Q: What does PBEsol on HSE06 geometries give for Cu_{i}-Sc_{Hf} in monoclinic hafnia [#14] (charge +1, spin 1/2, about C1 symmetry, nucleus: Cu with 4 O at 1.90 to 1.93 Å, 1 Sc at 2.51 Å and 1 Hf at 2.59 Å, part of the defect and with the most spin) (remark: not checked against measurements)?
A: The e²Qq/h for ⁶³Cu is 9.10 MHz.

Q: What does DFT-r2SCAN give for In in place of Al at the Σ = 5 (310) symmetric tilt grain boundary (tilt axis [001]) in θ-CuAl2 (one solute atom per 0.91 nm²) (remark: not checked against measurements)?
A: The ΔW_sep per solute atom (Rice-Wang), solute at the most stable site of either fracture surface, negative for embrittlement is -0.60 eV, the change in ideal work of separation per area, solute in its most stable free-surface site on either side is -0.11 J/m^2 and the free-surface segregation energy ΔE_seg^FS in CuAl2, relative to the solute on a substitutional bulk site, for the most stable site on either fracture surface (negative = segregation favored) is -0.95 eV.

Q: What does DFT-r2SCAN give for amorphous Ru72B28 with one added Zr atom (relaxed from the largest voids, mean over sites) (remark: a learned potential made the glass)?
A: The Bader effective charge of Zr at the easiest hop's saddle, positive for electron loss is 1.69 e, the Bader atomic volume of Zr at the saddle point of the lowest-barrier jump is 12.0 Å3, the magnetic moment of Zr at the easiest hop's saddle is 0 μ_B and the nearest-neighbor distance of Zr at the saddle point of the lowest-barrier hop is 2.45 Å.

Task: estimate the HSE06 on r2SCAN geometries result for an O atom (bonded to 4 Ga at 1.87 to 2.14 Å) in amorphous oxide with a metal composition of In:Ga:Zn = 2:3:1 (defect-free, quenched sample 3) (remark: such values missed their lab check; a learned potential made the glass).
Answer: oxygen-17 quadrupolar coupling C_Q 2.69 MHz

Task: estimate the HISS result for near-interfacial oxygen vacancy in the Al2O3/GaN(0001) system (1.1 Å into the amorphous Al2O3 from interface 2, the N face, (000-1), of GaN against Al2O3) (remark: one site in one model; one charge is only metastable; the defect moves or rebonds away from this site; a lower structure may be missing; the same calculation in HSE06 missed its lab check).
Answer: (+2/+1) charge transition level above the VBM of GaN 5.46 eV

Task: estimate the r2SCAN+rVV10 result for one He atom in amorphous La2Si2O7 (at one cell's bottleneck, in a ring of 4 La and 4 O atoms, centred 1.65 Å from the nearest atom of the undisturbed glass, closest contact He to O 2.08 Å, at the transition state) (remark: a learned potential made the glass; bonds of the glass change).
Answer: atoms-in-molecules (AIM) charge on helium -0.03 e, displacement of the most displaced atom of the amorphous host 0.67 Å and deformation energy of the glass 0.32 eV

Q: What does PBEsol on r2SCAN geometries give for an extra Ni atom in amorphous Zr2Al2O7 (charge 0, mean over cells' lowest sites) (remark: not checked against measurements; a learned potential made the glass; charge or spin leaves the guest in some cells)?
A: The formation energy in the Ni-rich limit (bulk Ni reference) is 2.24 eV and the dissolution energy with respect to a free Ni atom is -3.22 eV.

Q: What does r2SCAN-D4/SMD//B3LYP-D4 give for the aqueous-phase hydrolysis of the Si-O linkage by water in the Si(OSiH3)F2-OSiH3 cluster representing SiO2 (4 further explicit waters, in pure water, associative path) (remark: this method missed its lab check; the change with temperature is unreliable)?
A: The per-bond log10 TST rate (rate in s⁻¹) in water alone at T = 80 °C is 5.0 and the per-bond log10 TST rate (rate in s⁻¹) in water alone at T = 160 °C is 4.7.

Task: estimate the DFT-PBEsol result for Pt migration by the interstitial mechanism in hexagonal La2O3 [P-3m1] (path: the lowest for long-range travel within one plane, charge +2) (remark: a rival form or path lies close; not checked against measurements).
Answer: lowest eigenvalue of the saddle-point elastic dipole tensor relative to the orientation-averaged ground state (positive for lattice expansion) -3.4 eV, intermediate principal value of the saddle-point elastic dipole tensor relative to the orientation-averaged ground state (positive = expansive) -2.2 eV and maximum eigenvalue of the elastic dipole difference P_saddle − ⟨P_gs⟩, with ⟨ ⟩ the average over orientations (positive = expansive) 11.5 eV

Task: estimate the DFT-HSE06 result for interstitial carbon close to the interface of Al2O3 with the (0001) face of 4H-SiC (4.4 Å into the amorphous Al2O3 from interface 2, the C face, (000-1), of 4H-SiC against Al2O3, bonded to 1 Al + 2 O at charge +2, bonded to 3 Al + 1 O at charge -2) (remark: one site in one model; the glass itself may hold the carrier; includes a wider rearrangement of the stack; the defect moves or rebonds away from this site; this method missed its lab check; includes rebonding).
Answer: vertical (-2 → -1) level relative to the valence band maximum of 4H-SiC 0.22 eV, reorganization energy in the final charge state, q = -2 → -1 2.16 eV and ΔQ (-1/-2) 8.7 amu^½ Å

Q: What does DFT-r2SCAN give for a Zn atom (bonded to 4 O; 2.32 Å from the defect) at interstitial H (charge -1; as H on metal; nearest metals Zn at 2.0 Å, In at 2.0 Å, Zn at 2.0 Å, Zn at 2.3 Å and Zn at 3.1 Å) in amorphous In-Zn-O with In:Zn = 2:1 (remark: such values missed their lab check; a learned potential made the glass; it may ionize in a larger cell; usually not the lowest form at this charge)?
A: The ⁶⁷Zn quadrupolar coupling constant C_Q is 34.2 MHz and the EFG tensor asymmetry is 0.47.

Q: What does HSE06 on r2SCAN geometries give for an O atom (bonded to 3 In and 1 Zn; 2.86 Å from the defect) at an O vacancy (charge 0; the missing O was bonded to 4 In; nearest metals In at 1.9 Å, In at 2.2 Å, In at 2.3 Å, In at 2.7 Å and In at 3.9 Å) in amorphous oxide with a metal composition of In:Ga:Zn = 4:1:1 (remark: such values missed their lab check; a learned potential made the glass)?
A: The oxygen-17 quadrupolar coupling C_Q is 2.84 MHz.

Task: estimate the RPBE result for Zn diffusion along the Σ17 (410)[001] symmetric tilt grain boundary in fcc Cu (remark: the same calculation in r2SCAN missed its lab check).
Answer: E_m(Zn_Cu–V_Cu) along [001] 0.59 eV, E_m(Zn_Cu–V_Cu) along [1-40] 0.77 eV and barrier to zinc migration by an interstitial or interstitialcy mechanism along [001] 0.29 eV

Task: estimate the DFT-r2SCAN result for Mg_{Al}-B_{Al} in AlN (aluminum nitride) (charge -1, C1 symmetry, atom: the defect's B, with 4 N as neighbours).
Answer: single-atom spring constant k_max along the stiffest direction with all other atoms clamped 19.5 eV/Å², intermediate principal value of the onsite force-constant tensor Φ_ii (all other atoms clamped) 14.2 eV/Å² and minimum principal value of the onsite force-constant tensor Φ_ii (all other atoms clamped) 12.8 eV/Å²

Task: estimate the binary-encounter-Bethe (BEB) theory on G0W0 levels//ωB97X-D3(BJ) result for gaseous SnI2 (name: tin diiodide) (remark: not checked against measurements).
Answer: total ionization cross section at an incident electron energy of 10 eV 0.467 Å², total ionization cross section at an incident electron energy of 12 eV 2.64 Å², total ionization cross section at an incident electron energy of 15 eV 6.00 Å², total ionization cross section at an incident electron energy of 20 eV 10.2 Å², total ionization cross section at an incident electron energy of 30 eV 14.5 Å² and total ionization cross section at an incident electron energy of 50 eV 16.3 Å²

Task: estimate the rev-vdW-DF2 result for *CH3N → *CH2N + *H on Ni2Al3(10-11) (Al-terminated) (remark: not checked against measurements).
Answer: reaction energy with each species adsorbed separately 0.03 eV

Q: What does DFT-r2SCAN give for WC (tungsten carbide) [#187] (WC-type structure, under a constant hydrostatic pressure of 8 GPa, in tension along [0001], other stresses relaxed, stress and strain counted from the hydrostatic state)?
A: The minimum acoustic wave modulus ρv_min² (10% strain in tension) is 210.7 GPa and the minimum acoustic wave modulus ρv_min² (12.5% strain in tension) is 175.7 GPa.

Task: estimate the HSE06-D3(BJ)//r2SCAN+rVV10 result for the reaction C2H2(g) → C2H2* (addition to dangling bonds; one C atom bonds to the bare site) at a bare C atom on diamond(001)-2x1, H-covered except at the site (a neighbouring C bears H, 1.01 nm² cell) (remark: not checked against measurements).
Answer: ΔE_ads before reaction (negative if bound) -0.25 eV and overall reaction energy, from the separated reactants to the product -1.56 eV

Q: What does r2SCAN+rVV10//rev-vdW-DF2 give for the surface reaction ZrBr(a) → Zr(a) + Br(a) on Si-terminated ZrSi2(021), indexed with c < a < b (remark: this method puts whole depositions too far uphill)?
A: The reaction energy with each species adsorbed separately is 0.59 eV.

Task: estimate the PBEsol (partly with r2SCAN force constants) + T-matrix and Boltzmann transport result for Mn on C's site in 4H-SiC [P63mc] (4H polytype, quasi-cubic (k) C site, charge +1, 2 unpaired electrons, Mn relaxed off the site, like an interstitial beside a vacancy, no free-carrier scattering, 1e20 defects/cm³, averaged over directions) (remark: the same calculation in r2SCAN missed its lab check on dopants that give free carriers; leaves out scattering by the defect's spin or reorientation; from a small supercell, whose images affect the defect strongly).
Answer: κ_L (300 K, defect mass perturbation only) 231 W/mK

Q: What does G0W0@ωB97X-D3(BJ)//ωB97X-D3(BJ) give for gaseous Ru(EtCp)Et(CO)2 (name: dicarbonyl(ethyl)(ethylcyclopentadienyl)ruthenium) (remark: not checked against measurements)?
A: The BE of occupied level 13 (levels counted from the highest, degeneracies grouped) is 14.8 eV, the BE of occupied level 14 (levels counted from the highest, degeneracies grouped) is 15.1 eV, the BE of occupied level 15 (levels counted from the highest, degeneracies grouped) is 15.2 eV, the BE of occupied level 16 (levels counted from the highest, degeneracies grouped) is 15.4 eV, the BE of occupied level 17 (levels counted from the highest, degeneracies grouped) is 15.7 eV and the BE of occupied level 18 (levels counted from the highest, degeneracies grouped) is 17.2 eV.

Task: estimate the r2SCAN+rVV10+SOC result for NO-for-S substitution in a free-standing octahedral (1T) SnS2 monolayer (remark: the same atoms are lower as another defect; such values missed their lab check).
Answer: (1+/0) CTL above the VBM 0.21 eV, (1+/0) CTL below the CBM 1.75 eV and absolute (+1/0) transition level (vacuum level = 0) -6.90 eV

Q: What does HSE06 on r2SCAN geometries give for an H atom (neighbours Zn at 1.60 Å (which has 3 O), Zn at 1.71 Å (3 O); nearest O at 2.63 and 2.75 Å) at an O vacancy holding one H (charge -1; as H on metal; the missing O was bonded to 1 In and 3 Zn; nearest metals Zn at 1.9 Å, Zn at 2.1 Å, In at 2.3 Å, Zn at 2.4 Å and Zn at 2.8 Å) in amorphous In-Zn oxide (In:Zn = 1:2) (remark: such values missed their lab check, which had only other elements; a learned potential made the glass; it may ionize in a larger cell; metals trap two of the electrons, and in HSE06 such forms are almost never as stable as charge +1)?
A: The electric quadrupole coupling constant C_Q of the ²H nucleus is 0.064 MHz and the EFG tensor asymmetry is 0.42.

Q: What does DD-r2SCAN give for Sb_{Ge}-P_{Ge} in Ge (germanium) (net spin 1 μB at charge +1 and 0 μB at charge 0) (remark: one charge is never the lowest (negative U); it has rearranged away from the named sites; the pair isn't bound at some charges; one vibration describes it poorly; from an extrapolated curve; such barriers missed their lab check, and real ones can be far lower)?
A: The classical electron trapping barrier from configuration-coordinate potential energy curves, defect charge +1 before capture is 0.00 eV, the Marcus barrier height for electron trapping at the defect with charge +1 is 0.01 eV and the Marcus barrier height for hole trapping at the defect with charge 0 is 0.02 eV.

Q: What does r2SCAN on r2SCAN+rVV10 geometries give for a Cl atom (bonded to 3 W of the surface) of reacted SiCl2 (split into ClSi (on W) and Cl (on W)) on pristine tungsten (110) substrate (coverage 0.88 per nm²) (remark: other products may be lower)?
A: The Cl Bader charge (ground state) is -0.61 e, the Bader charge of Cl with the core hole (hole charge included) is -0.12 e and the change in adsorbate Bader electron population from the ground state to the core-hole state (overestimates electron transfer) is 0.56.

Task: estimate the DFT-HSE06 result for In substituting for As near the interface between HfO2 and In-terminated InAs(001) (1.1 Å into the InAs from interface 2, the lower cation-terminated (001) face of InAs against HfO2, at a site bonded to 4 In) (remark: one site in one model; one charge is only metastable; includes a wider rearrangement of the stack; not converged with the cell's size; this method missed its lab check).
Answer: (+4/+3) charge transition level above the VBM of InAs 0.83 eV, E_CBM(InAs) − ε(+4/+3) -0.58 eV, (+4/+3) charge transition level above the a-HfO2 VBM 2.97 eV, CTL (+4/+3) depth below the a-HfO2 CBM 2.58 eV, (+4/+2) charge transition level above the VBM of InAs 0.36 eV and E_CBM(InAs) − ε(+4/+2) -0.12 eV

Task: estimate the optB88-vdW//rev-vdW-DF2 result for the dissociation of adsorbed CCHCHCO into adsorbed CCHCHC and O on Pt(111) (remark: not checked against measurements).
Answer: reaction energy with each species adsorbed separately 1.03 eV

Task: estimate the harmonic transition-state theory on RPBE//rev-vdW-DF2 result for the reaction Ni(dmap)2* → Ni(CH3N(CH3)CH2C(CH3)O)(dmap)* + H* on Al/Ni-terminated NiAl(110) precovered with 11.0 H per nm² (1.64 nm² cell, dmap: 1-dimethylamino-2-propoxide) (remark: the saddle has no imaginary mode on a rigid slab; any barrier to entering the layer is left out; may be too fast, as any rise to the separated fragments isn't counted).
Answer: log10 of the reactive sticking coefficient at 300 °C, neglecting site blocking by the layer -22.8

Task: estimate the r2SCAN+rVV10 result for the band of the rock of CH2 bonded to C and N (mixed with the rock of CH3 bonded to C; the 3rd highest in wavenumber of 3 such; 3 modes per cell) at the reacting site after the step O-H* + Hf(NEt2)4 → O-Hf(NEt2)3* + HNEt2 on α-cristobalite SiO2(101) surface with 4.9 single silanol groups per nm² (1.6 nm² cell) (remark: not checked against measurements; the product may have lower forms).
Answer: I_IR per cell (E ⊥ surface) 4.9 km/mol

Task: estimate the DFT (LDA) result for rs-AlN with 8.33 cation% Ca and 8.33 cation% Sn (stress-free, one quasi-random Al40Ca4Sn4N48 cell) (remark: not checked against measurements).
Answer: a lattice parameter 4.142 Å

Task: estimate the r2SCAN with HSE06 band edges result for the Bi_{Se} defect in ZnSe (zinc selenide) (remark: such peaks were too low in GaN; this method missed its lab check on levels).
Answer: peak photon energy emitted if hole capture by the -1 charge state is radiative 1.01 eV

Q: What does HISS + transition-state theory with r2SCAN prefactors give for O interstitial in amorphous In-Ga-Zn-O (In:Ga:Zn = 1:3:6) (mean over sites) (remark: a learned potential made the glass; not checked against measurements; it may sooner change its charge at most sites; a lower hop is often missed)?
A: The log₁₀ of the minimum-barrier O–O bond-hopping rate to another pair of O (per s), charge 0, at 100 °C is -11.2, the log₁₀ of the minimum-barrier O–O bond-hopping rate to another pair of O (per s), charge 0, at 250 °C is -4.3 and the log₁₀ of the minimum-barrier O–O bond-hopping rate to another pair of O (per s), charge 0, at 400 °C is -0.4.